First-principles data

Calculations on a shorted capacitor of polar (Pca21) Hf0.5Zr0.5O2 (001) between Si-ended CoSi2(001) electrodes (8 cation planes thick, ordered alloy, fluorite-type CoSi2 strained to fit the film, abrupt single-domain model, polarization counted from cubic fluorite, with 1 O removed for each outermost cation at its top interface, polarized away from the top interface, at the interface that the polarization points away from) with r²SCAN+rVV10 (remark: not checked against measurements; the electrode is strained by up to 5.1%) yield an areal density of Hf(film)–Si(electrode) contacts of 15.1 per nm², a shortest contact distance between film Hf and electrode Si atoms of 2.88 Å, a mean contact distance between the film's hafnium and the electrode's silicon atoms of 2.94 Å, an areal density of Zr(film)–Si(electrode) contacts of 15.1 per nm², a shortest contact distance between film Zr and electrode Si atoms of 2.90 Å and a mean contact distance between the film's zirconium and the electrode's silicon atoms of 2.94 Å.